Relaxed structures from a DFT study of interstitial O near the interface of amorphous Al2O3 on amorphous InGaZnO4

They can include metastable forms and reference structures, such as a clean host or a free molecule. Learned potentials proposed many of the starting structures, and made any amorphous part.

A periodic cell (Al52Ga20In20O159Zn20), relaxed in r2SCAN:
271
Lattice="11 0 0 0 11 0 0 0 25.6374" pbc="T T T"
O 7.678 9.553 0.007
O 0.239 9.921 0.211
Ga 8.371 3.687 0.293
In 2.616 3.986 0.501
Zn 6.916 0.178 0.686
Zn 3.552 0.543 0.675
O 6.551 7.019 0.903
O 5.529 8.127 0.949
In 9.37 9.045 1.025
Ga 5.774 5.186 1.147
O 8.977 5.271 1.115
In 10.931 6.123 1.141
In 3.458 7.537 1.136
O 1.329 7.735 1.141
O 5.833 3.196 1.2
O 3.946 5.473 1.19
O 3.075 2.22 1.644
O 9.142 2.616 1.619
O 3.283 9.835 1.624
O 0.418 0.923 1.744
Zn 0.049 2.869 1.656
Zn 1.404 9.727 1.834
O 0.981 4.478 2.157
O 5.798 0.258 2.341
O 8.754 10.555 2.448
O 9.624 7.513 2.524
Ga 5.785 2.08 2.6
O 6.358 5.436 2.969
Zn 8.427 5.806 2.967
Ga 10.317 0.286 3.072
O 4.2 7.62 3.158
Ga 2.812 1.997 3.441
Zn 8.839 2.857 3.506
O 0.357 9.715 3.506
In 4.235 9.825 3.496
O 1.023 6.684 3.73
O 7.158 2.046 3.828
O 4.571 2.634 3.915
Ga 1.303 4.84 3.983
Ga 10.711 7.962 3.963
Zn 4.954 4.64 4.075
In 7.345 10.874 4.127
O 2.88 0.334 4.162
O 1.556 2.966 4.328
O 9.337 4.527 4.266
In 5.987 7.271 4.291
Zn 2.817 7.081 4.38
O 5.997 9.335 4.441
O 10.067 1.428 4.49
O 3.163 5.133 4.604
O 7.888 6.854 5.008
Zn 1.562 10.178 5.039
O 2.918 8.824 5.175
Ga 5.665 2.365 5.542
O 8.724 10.034 5.492
O 6.146 4.162 5.599
Zn 0.087 2.92 5.666
O 10.618 8.098 5.767
O 6.523 0.824 5.932
O 0.815 4.878 5.916
In 8.258 4.949 5.978
O 5.013 6.784 6.136
In 2.747 4.032 6.434
In 9.732 0.518 6.493
O 4.09 2.304 6.613
In 8.629 8.204 6.589
Zn 0.255 6.517 6.74
O 0.792 10.728 6.741
O 9.678 2.609 7.024
In 3.866 8.277 6.964
Zn 2.701 0.897 7.121
O 1.453 2.496 7.184
O 4.117 10.375 7.341
Zn 5.629 5.362 7.391
O 9.377 6.28 7.393
O 1.711 7.656 7.622
In 6.325 10.794 7.687
O 7.415 4.421 7.824
O 7 8.779 7.798
Ga 0.782 9.271 7.905
O 3.971 4.49 8.062
O 8.401 0.395 8.156
In 8.062 2.541 8.529
O 6.048 1.861 8.642
Ga 4.378 2.688 8.573
O 10.086 9.031 8.634
In 0.22 3.031 8.811
Zn 8.525 5.506 9.043
O 3.298 1.148 9.134
O 4.17 8.302 9.073
O 5.905 6.095 9.27
Ga 3.846 10.194 9.253
O 1.921 9.742 9.356
O 10.916 1.099 9.543
Zn 2.223 7.574 9.585
O 9.425 3.797 9.657
In 6.29 8.125 9.667
O 5.677 10.372 9.827
O 1.678 3.881 10.009
In 9.327 10.915 10.009
Zn 1.614 0.5 10.118
O 8.296 7.058 10.237
Ga 9.966 7.893 10.15
Ga 4.669 5.264 10.332
O 4.527 3.396 10.395
O 0.461 6.903 10.382
Zn 6.087 1.258 10.555
O 8.04 1.507 10.59
O 3.18 6.387 10.767
Ga 2.865 2.992 11.197
O 9.738 9.359 11.316
In 1.191 5.311 11.601
O 2.165 1.385 11.694
In 9.179 2.84 11.733
O 3.396 9.356 11.795
O 5.424 5.912 12.009
Zn 7.517 6.274 11.977
Ga 4.222 7.494 11.96
O 5.902 8.464 11.963
O 5.208 1.209 12.238
O 10.95 3.665 12.267
O 8.115 4.533 12.396
Zn 5.018 10.311 12.377
O 2.827 4.22 12.541
O 10.106 1.045 12.749
Ga 0.924 1.264 13.028
Ga 9.801 8.945 13.122
O 8.315 7.741 13.229
Ga 2.3 9.122 13.297
Zn 4.35 4.881 13.425
O 0.555 8.284 13.404
O 3.26 7.363 13.495
O 0.585 5.618 13.639
Ga 5.933 2.03 13.674
O 7.788 2.18 13.752
Ga 6.704 8.435 13.768
O 1.544 10.753 13.885
O 5.872 3.833 14.018
Al 0.065 3.997 14.058
Al 7.751 4.058 14.056
O 6.271 10.192 14.055
O 0.98 2.503 14.335
Al 0.664 6.996 14.639
O 9.503 9.934 14.624
In 9.32 1.069 14.779
O 9.439 3.805 14.842
O 7.475 5.583 15.036
O 3.15 9.253 15.081
O 5.748 7.613 15.221
O 4.138 5.709 15.33
Al 3.663 7.524 15.311
O 5.325 1.451 15.365
O 10.233 7.249 15.62
Al 1.975 10.454 15.617
O 1.993 6.796 15.736
Al 6.2 10.936 15.658
O 3.085 3.415 15.815
Al 5.836 5.701 15.822
Al 8.668 6.497 16.029
Al 1.422 2.533 16.072
O 0.679 4.278 16.069
Al 2.464 5.065 16.07
Al 9.855 8.983 16.105
O 7.836 0.33 16.215
O 2.264 1.009 16.295
O 0.513 9.672 16.349
Al 4.612 2.774 16.39
O 8.2 8.242 16.356
O 10.545 1.883 16.477
Al 9.83 3.587 16.663
O 5.756 4.112 16.77
O 5.555 9.761 16.791
Al 6.528 8.222 16.927
O 8.084 2.832 17.245
O 8.943 5.163 17.193
O 3.978 7.68 17.288
O 6.649 6.395 17.374
Al 7.287 4.349 17.624
O 2.763 10.184 17.697
Al 7.912 1.173 17.766
O 2.538 5.225 17.844
Al 4.217 9.324 17.845
O 4.31 1.953 17.911
O 1.559 2.595 18.048
Al 2.654 1.07 18.125
Al 1.022 9.598 18.055
Al 2.75 6.889 18.326
O 10.338 3.53 18.493
O 10.191 9.105 18.491
O 6.498 0.565 18.644
Al 10.903 1.802 18.621
Al 1.181 4.317 18.639
O 1.392 7.967 18.558
O 9.34 0.828 18.739
O 6.757 8.516 18.707
O 0.892 0.213 18.812
O 0.144 5.76 18.899
Al 7.222 6.806 19.147
Al 9.476 5.062 19.208
O 7.478 4.767 19.339
O 8.962 6.854 19.325
Al 10.715 7.454 19.262
Al 5.128 1.55 19.454
O 4.567 9.376 19.634
Al 9.502 10.31 19.623
Al 6.405 9.989 19.787
O 3.345 0.927 19.878
O 3.477 6.755 19.938
O 1.928 4.25 20.34
O 0.476 1.927 20.427
O 5.97 6.424 20.366
O 5.962 2.858 20.452
O 8.021 10.202 20.493
Al 1.013 0.208 20.694
Al 4.857 7.799 20.734
Al 6.176 4.668 20.805
O 5.587 0.396 20.872
O 9.776 4.72 20.937
O 2.123 9.762 20.864
Al 3.788 10.531 20.933
O 0.126 7.495 20.991
O 10.489 10.365 21.038
Al 2.968 5.504 21.072
O 6.22 8.827 21.429
Al 1.324 3.005 21.465
O 4.408 4.665 21.735
Al 6.617 1.707 21.783
Al 0.07 5.787 21.795
Al 1.686 8.174 21.778
O 3.65 8.156 22.048
Al 7.617 9.645 22.126
O 8.266 2.394 22.218
O 1.823 6.285 22.157
O 7.179 4.887 22.335
Al 8.883 4.226 22.402
O 1.023 0.483 22.508
O 2.714 2.468 22.498
O 0.461 3.978 22.624
O 3.885 10.962 22.74
Al 10.627 10.256 22.835
Al 4.159 3.374 22.93
O 9.102 9.102 22.936
O 7.069 0.18 22.982
O 5.611 2.369 23.123
O 9.812 5.941 23.075
Al 2.48 0.862 23.304
O 0.773 8.868 23.261
Al 9.32 7.488 23.708
Al 4.165 8.003 23.704
Al 5.395 10.931 23.699
Al 8.662 1.673 23.818
Al 6.616 5.775 23.781
O 5.132 6.606 24.035
O 10.011 0.545 24.132
O 7.626 7.207 24.081
O 5.431 9.222 24.126
O 9.335 3.539 24.188
Al 0.123 3.918 24.319
O 4.09 3.484 24.692
O 2.816 8.137 24.797
O 2.145 0.531 24.961
Al 5.747 2.654 25.034
Al 1.024 8.425 25.009
O 6.732 4.555 25.11
Al 6.582 8.258 25.109
O 5.207 0.833 25.235
O 7.523 1.957 25.178
O 1.021 5.14 25.204
O 10.274 7.649 25.203
O 0.583 2.566 25.348
Al 0.426 0.744 25.478

A periodic cell (Al52Ga20In20O159Zn20), relaxed in r2SCAN:
271
Lattice="11 0 0 0 11 0 0 0 25.6374" pbc="T T T"
O 0.227 9.93 0.215
Ga 8.349 3.742 0.318
In 2.552 3.952 0.496
Zn 6.977 0.243 0.732
Zn 3.531 0.563 0.695
O 6.046 7.298 0.922
In 9.316 9.055 1.028
Ga 5.651 5.102 1.118
O 9.002 5.323 1.103
O 3.856 5.482 1.142
In 3.473 7.561 1.117
O 1.348 7.756 1.145
O 5.719 3.137 1.155
In 10.97 6.138 1.192
O 9.094 2.664 1.627
O 3.298 9.831 1.6
O 0.37 0.943 1.736
O 3.027 2.216 1.668
Zn 0.007 2.88 1.682
Zn 1.406 9.728 1.831
O 6.979 7.777 1.994
O 0.969 4.467 2.177
O 5.781 0.256 2.344
O 8.715 10.594 2.406
O 9.731 7.566 2.494
Ga 5.741 2.086 2.6
Zn 8.208 6.192 2.669
O 6.313 5.334 2.852
Ga 10.295 0.278 3.071
O 4.228 7.692 3.062
Ga 2.782 2.038 3.476
Zn 8.818 2.908 3.52
O 0.369 9.736 3.499
In 4.216 9.887 3.507
O 1.062 6.693 3.702
O 7.141 2.072 3.786
O 4.555 2.644 3.926
Ga 1.292 4.856 4.017
Ga 10.767 7.974 3.967
Zn 4.963 4.682 4.081
In 6.047 7.379 4.134
In 7.334 10.908 4.13
O 2.845 0.358 4.157
Zn 2.879 7.078 4.337
O 1.544 2.998 4.383
O 10.031 1.387 4.487
O 9.62 4.279 4.534
O 3.178 5.149 4.583
O 5.934 9.421 4.553
O 7.949 6.826 4.818
O 2.929 8.823 5.127
Zn 1.56 10.181 5.053
Ga 5.686 2.399 5.534
O 8.72 10.024 5.452
Zn 10.95 3.072 5.636
O 6.179 4.192 5.552
O 10.632 8.125 5.758
In 8.265 4.981 5.908
O 6.618 0.908 5.952
O 0.895 4.962 5.976
O 5.09 6.81 6.02
In 2.752 4.041 6.446
In 9.753 0.503 6.472
In 8.618 8.203 6.519
O 4.126 2.325 6.614
Zn 0.266 6.567 6.771
O 0.811 10.733 6.752
In 3.957 8.303 6.89
Zn 2.7 0.934 7.119
O 9.738 2.539 7.109
O 1.471 2.514 7.182
Zn 5.658 5.387 7.335
O 9.344 6.324 7.345
O 4.145 10.402 7.296
O 1.743 7.689 7.608
O 6.995 8.767 7.739
In 6.357 10.802 7.657
O 7.441 4.413 7.766
Ga 0.82 9.292 7.928
O 8.424 0.359 8.149
O 4.021 4.513 8.051
In 8.084 2.536 8.511
O 6.075 1.86 8.648
Ga 4.413 2.699 8.569
O 10.128 9.045 8.656
In 0.236 3.013 8.806
Zn 8.51 5.512 9.004
O 4.206 8.303 9.006
O 3.331 1.152 9.125
O 5.949 6.1 9.232
Ga 3.877 10.2 9.202
O 1.97 9.755 9.365
Zn 2.268 7.566 9.545
O 10.953 1.113 9.629
O 9.431 3.816 9.648
In 6.316 8.132 9.636
O 5.704 10.359 9.796
O 1.691 3.887 10.005
In 9.361 10.901 9.992
Zn 1.665 0.502 10.145
O 8.317 7.06 10.223
Ga 9.992 7.89 10.152
Ga 4.696 5.276 10.286
O 4.543 3.41 10.386
O 0.493 6.906 10.374
Zn 6.122 1.236 10.548
O 8.07 1.494 10.579
O 3.217 6.399 10.741
Ga 2.883 3.01 11.191
O 9.749 9.351 11.323
In 1.201 5.313 11.594
O 2.208 1.399 11.719
In 9.201 2.842 11.703
O 3.407 9.348 11.807
O 5.45 5.911 11.981
Zn 7.536 6.263 11.957
Ga 4.241 7.492 11.953
O 5.915 8.468 11.958
O 5.238 1.2 12.23
O 10.968 3.658 12.261
O 8.135 4.524 12.4
Zn 5.023 10.307 12.379
O 2.837 4.238 12.536
O 10.116 1.058 12.766
Ga 0.938 1.272 13.027
Ga 9.805 8.931 13.121
O 8.32 7.724 13.233
Ga 2.305 9.11 13.297
Zn 4.37 4.893 13.403
O 0.562 8.273 13.415
O 3.281 7.349 13.494
O 0.593 5.606 13.646
Ga 5.937 2.028 13.675
O 7.788 2.175 13.774
Ga 6.707 8.422 13.761
O 1.542 10.746 13.88
O 5.876 3.833 14.014
Al 0.065 3.986 14.046
Al 7.761 4.048 14.055
O 6.27 10.176 14.063
O 0.988 2.505 14.345
Al 0.667 6.983 14.645
O 9.499 9.922 14.62
In 9.322 1.06 14.779
O 9.45 3.805 14.849
O 7.48 5.567 15.047
O 3.137 9.238 15.091
O 5.752 7.601 15.224
O 4.139 5.695 15.335
Al 3.666 7.51 15.309
O 5.325 1.441 15.366
O 10.234 7.237 15.624
Al 1.96 10.445 15.609
O 1.996 6.782 15.742
Al 6.201 10.925 15.66
O 3.083 3.399 15.83
Al 5.837 5.683 15.822
Al 8.671 6.484 16.034
Al 1.42 2.521 16.083
O 0.681 4.267 16.107
Al 2.469 5.051 16.077
Al 9.85 8.971 16.096
O 7.837 0.315 16.222
O 2.256 0.991 16.305
Al 4.611 2.758 16.395
O 8.201 8.227 16.37
O 0.503 9.665 16.358
O 10.544 1.871 16.487
Al 9.838 3.579 16.667
O 5.755 4.096 16.775
O 5.555 9.753 16.8
Al 6.524 8.208 16.93
O 8.943 5.153 17.207
O 8.086 2.822 17.251
O 3.979 7.67 17.294
O 6.642 6.381 17.383
Al 7.285 4.337 17.627
O 2.76 10.172 17.722
Al 7.913 1.162 17.768
O 4.307 1.937 17.918
O 2.541 5.214 17.854
Al 4.214 9.313 17.85
Al 2.65 1.055 18.134
O 1.557 2.577 18.063
Al 1.016 9.587 18.063
Al 2.747 6.88 18.325
O 10.336 3.517 18.504
O 10.189 9.094 18.515
Al 10.898 1.789 18.63
Al 1.174 4.305 18.632
O 1.386 7.954 18.564
O 6.498 0.559 18.652
O 6.746 8.503 18.72
O 0.881 0.197 18.83
O 9.333 0.816 18.754
O 0.14 5.748 18.914
Al 9.471 5.049 19.208
Al 7.214 6.79 19.15
O 7.465 4.752 19.347
O 8.954 6.84 19.332
Al 10.707 7.444 19.267
Al 5.123 1.544 19.461
O 4.568 9.362 19.649
Al 9.497 10.299 19.636
Al 6.396 9.99 19.779
O 3.337 0.919 19.89
O 3.474 6.748 19.94
O 1.915 4.239 20.345
O 0.462 1.912 20.442
O 5.97 6.414 20.381
O 5.95 2.844 20.476
O 8.007 10.177 20.498
Al 1.001 0.194 20.709
Al 4.852 7.786 20.742
Al 6.167 4.656 20.814
O 5.575 0.381 20.872
O 9.758 4.709 20.942
O 2.118 9.749 20.88
Al 3.783 10.523 20.938
O 0.111 7.489 21
Al 2.954 5.497 21.066
O 10.472 10.357 21.061
Al 1.31 2.997 21.471
O 6.198 8.805 21.491
O 4.395 4.667 21.739
Al 6.59 1.681 21.815
Al 0.054 5.779 21.793
Al 1.669 8.163 21.786
O 3.643 8.125 22.062
Al 7.609 9.638 22.129
O 8.246 2.372 22.246
O 1.809 6.273 22.158
Al 8.871 4.215 22.403
O 7.17 4.882 22.359
O 1.017 0.465 22.524
O 2.707 2.451 22.493
O 0.44 3.966 22.633
O 3.881 10.926 22.758
Al 4.138 3.375 22.931
Al 10.617 10.252 22.856
O 7.001 0.131 22.996
O 9.08 9.085 22.958
O 5.599 2.39 23.134
O 9.797 5.935 23.079
Al 2.477 0.849 23.311
O 0.763 8.856 23.274
Al 9.326 7.478 23.734
Al 4.139 7.944 23.71
Al 5.365 10.853 23.747
Al 6.621 5.759 23.808
Al 8.675 1.715 23.859
O 9.998 0.556 24.147
O 5.131 6.575 24.072
O 9.309 3.551 24.205
O 7.641 7.17 24.189
Al 0.1 3.943 24.329
O 5.339 9.165 24.291
O 4.055 3.477 24.691
O 2.803 8.102 24.802
O 2.134 0.549 24.971
Al 5.69 2.585 25.026
Al 1.001 8.424 25.03
Al 6.607 8.262 25.125
O 5.176 0.804 25.236
O 7.496 1.961 25.189
O 6.727 4.604 25.182
O 0.995 5.162 25.209
O 10.267 7.658 25.221
O 0.568 2.589 25.357
Al 0.414 0.755 25.492
O 7.633 9.596 25.613

A periodic cell (Al52Ga20In20O159Zn20, charge -2), relaxed in r2SCAN:
271
Lattice="11 0 0 0 11 0 0 0 25.6374" pbc="T T T"
O 7.642 9.414 0.109
Ga 8.347 3.687 0.203
O 0.242 9.903 0.229
O 5.522 7.174 0.393
In 2.571 3.929 0.494
Zn 3.577 0.497 0.729
Ga 5.648 5.305 0.998
O 8.873 5.323 0.969
In 10.89 6.096 1.091
O 1.329 7.689 1.117
In 9.382 9.02 1.148
O 5.842 3.262 1.17
In 3.492 7.518 1.165
O 3.802 5.386 1.336
Zn 6.756 10.363 1.477
O 9.137 2.705 1.593
O 3.24 9.761 1.648
O 3.076 2.21 1.666
Zn 0.025 2.882 1.659
O 0.47 0.961 1.758
Zn 1.377 9.637 1.849
O 0.902 4.51 2.178
O 8.851 10.692 2.335
O 5.339 0.27 2.357
Ga 5.701 2.066 2.494
O 9.707 7.402 2.536
O 6.374 5.63 2.761
Zn 8.414 5.711 2.855
O 7.012 9.013 2.882
Ga 10.367 0.329 3.076
O 4.24 7.729 3.157
Ga 2.822 2.015 3.463
Zn 8.725 2.77 3.47
O 0.336 9.703 3.519
In 4.113 9.874 3.606
O 7.115 1.787 3.651
O 1.185 6.761 3.78
O 4.59 2.68 3.887
Ga 1.38 4.912 3.947
Zn 5.037 4.768 3.953
Ga 10.764 7.903 3.977
In 6.176 7.533 4.059
O 9.234 4.465 4.209
In 7.269 10.684 4.244
O 2.773 0.388 4.282
O 1.601 3.036 4.335
O 10.091 1.462 4.503
Zn 2.992 7.092 4.546
O 3.232 5.143 4.585
O 7.912 6.911 5.035
O 5.623 9.523 5.073
Zn 1.487 10.115 5.111
O 2.897 8.837 5.318
O 6.234 4.178 5.416
Ga 5.706 2.408 5.463
Zn 0.083 2.985 5.615
O 8.726 10.035 5.561
O 10.603 8.093 5.765
O 0.812 4.91 5.881
In 8.213 5.006 5.921
O 6.78 1.056 6.03
O 5.107 6.775 5.951
In 2.771 4.059 6.382
In 9.721 0.573 6.476
O 4.164 2.366 6.592
In 8.622 8.205 6.602
In 4.504 8.591 6.712
Zn 0.219 6.508 6.764
O 0.739 10.75 6.794
Zn 2.724 0.977 7.069
O 9.734 2.648 7.053
O 1.48 2.534 7.162
Zn 5.607 5.453 7.317
O 9.324 6.3 7.413
O 4.201 10.602 7.352
O 1.499 7.616 7.721
In 6.377 10.94 7.708
O 7.352 4.438 7.765
O 6.906 8.844 7.755
Ga 0.779 9.285 7.949
O 3.994 4.546 8.023
O 8.447 0.441 8.188
In 8.069 2.586 8.485
Ga 4.402 2.75 8.551
O 6.07 1.917 8.711
O 10.067 9.101 8.717
In 0.226 3.074 8.787
O 4.215 8.371 8.873
Zn 8.422 5.545 9.024
O 3.295 1.262 9.158
O 5.954 6.149 9.25
Ga 3.842 10.248 9.187
O 1.964 9.826 9.349
Zn 2.362 7.51 9.414
O 9.387 3.835 9.633
O 10.919 1.213 9.695
In 6.269 8.193 9.674
O 5.646 10.412 9.867
O 1.695 3.935 9.979
In 9.374 10.916 10.011
Zn 1.641 0.561 10.144
Ga 9.996 7.905 10.19
Ga 4.737 5.308 10.334
O 8.303 7.099 10.253
O 4.554 3.456 10.383
O 0.501 6.954 10.454
Zn 6.099 1.3 10.598
O 8.056 1.474 10.632
O 3.264 6.463 10.727
Ga 2.879 3.026 11.154
O 9.775 9.38 11.368
In 1.239 5.371 11.591
O 2.197 1.433 11.746
In 9.214 2.836 11.674
O 3.401 9.362 11.871
O 5.47 5.937 12.017
Zn 7.553 6.27 11.98
Ga 4.241 7.527 11.991
O 5.915 8.495 11.965
O 10.973 3.704 12.17
O 5.223 1.246 12.282
O 8.161 4.521 12.408
Zn 5.025 10.344 12.374
O 2.862 4.28 12.489
O 10.166 1.141 12.85
Ga 0.997 1.292 13.122
Ga 9.824 8.919 13.149
O 8.323 7.734 13.241
Zn 4.357 4.921 13.438
Ga 2.306 9.118 13.359
O 3.297 7.321 13.527
O 0.579 8.261 13.466
Ga 5.937 2.059 13.729
O 0.621 5.585 13.684
O 7.79 2.192 13.835
Ga 6.711 8.435 13.777
Al 0.032 3.975 13.917
O 5.888 3.87 14.023
O 1.56 10.761 13.968
Al 7.791 4.054 14.068
O 6.28 10.194 14.062
O 1.062 2.627 14.368
O 9.527 9.917 14.638
Al 0.681 6.958 14.69
In 9.321 1.053 14.824
O 9.512 3.835 14.847
O 7.503 5.567 15.045
O 3.146 9.218 15.118
O 5.765 7.597 15.222
O 5.332 1.445 15.408
O 4.166 5.69 15.383
Al 3.687 7.499 15.353
O 10.237 7.214 15.649
Al 1.994 10.422 15.719
Al 6.207 10.92 15.672
Al 5.868 5.651 15.838
O 2.018 6.763 15.766
O 3.105 3.414 15.904
Al 1.437 2.535 16.139
Al 8.666 6.473 16.079
Al 9.866 8.956 16.109
O 7.847 0.272 16.235
Al 2.521 5.071 16.18
O 2.275 1.006 16.336
O 10.576 1.87 16.447
O 0.741 4.271 16.415
O 8.211 8.228 16.375
O 0.509 9.632 16.417
Al 4.61 2.729 16.476
Al 9.877 3.568 16.69
O 5.779 4.065 16.798
O 5.551 9.74 16.779
Al 6.525 8.207 16.938
O 8.106 2.755 17.207
O 8.942 5.107 17.194
O 4.026 7.669 17.34
O 6.678 6.372 17.368
Al 7.327 4.259 17.628
O 2.748 10.14 17.681
Al 7.908 1.114 17.792
O 2.643 5.248 17.947
Al 4.241 9.33 17.886
O 4.297 1.889 17.979
O 1.56 2.538 18.133
Al 1.034 9.54 18.137
Al 2.64 1.022 18.204
O 10.29 3.461 18.537
Al 1.162 4.317 18.527
Al 2.876 6.894 18.478
O 1.443 7.9 18.611
O 10.225 9.049 18.572
O 6.495 0.509 18.654
Al 10.901 1.773 18.7
O 6.774 8.491 18.708
O 0.887 0.187 18.848
O 9.345 0.767 18.75
O 0.106 5.716 18.864
Al 7.223 6.794 19.14
O 7.514 4.663 19.329
Al 9.467 4.998 19.257
O 8.954 6.797 19.34
Al 10.72 7.39 19.275
Al 5.112 1.425 19.517
O 4.587 9.446 19.615
Al 9.49 10.258 19.662
Al 6.368 9.915 19.829
O 3.352 0.812 19.956
O 3.567 6.737 20.109
O 1.863 4.25 20.318
O 5.978 2.788 20.41
O 6.041 6.327 20.368
O 0.43 1.889 20.493
O 8.006 10.124 20.507
Al 0.97 0.182 20.746
Al 6.204 4.566 20.748
O 1.978 9.697 20.778
O 5.681 0.348 20.942
O 9.786 4.665 20.982
O 0.112 7.436 20.997
Al 3.703 10.29 21.004
Al 2.945 5.422 21.091
O 10.426 10.374 21.104
Al 4.98 7.504 21.209
Al 1.302 3.011 21.456
O 6.247 8.764 21.501
O 4.381 4.514 21.65
Al 6.612 1.697 21.758
Al 0.072 5.767 21.844
Al 1.633 8.162 21.769
O 3.599 8.482 22.016
O 8.263 2.321 22.222
O 1.867 6.312 22.174
Al 7.628 9.629 22.155
O 7.178 4.806 22.282
Al 8.865 4.151 22.429
O 2.663 2.417 22.485
O 1.032 0.394 22.555
O 0.531 4.027 22.639
O 3.891 10.954 22.772
Al 4.127 3.287 22.896
Al 10.611 10.225 22.893
O 5.083 6.73 23.021
O 9.075 9.069 22.994
O 7.138 0.147 23.101
O 5.57 2.288 23.089
O 9.796 5.992 23.064
Al 2.481 0.832 23.339
O 0.754 8.824 23.28
Al 6.494 5.801 23.586
Al 4.117 8.107 23.658
Al 8.487 1.444 23.796
Al 9.255 7.462 23.769
Al 5.39 10.989 23.773
O 7.526 7.163 24.103
O 9.97 0.505 24.156
O 9.362 3.652 24.157
O 5.383 9.239 24.24
Al 0.119 3.911 24.316
O 4.034 3.496 24.644
O 2.818 8.049 24.785
O 2.145 0.513 24.998
Al 5.71 2.665 25.037
O 6.478 4.695 24.98
Al 1.013 8.389 25.026
O 7.485 2.169 25.051
Al 6.552 8.233 25.125
O 5.137 0.903 25.245
O 1.012 5.131 25.198
O 10.225 7.656 25.241
O 0.587 2.558 25.34
Al 0.429 0.73 25.511
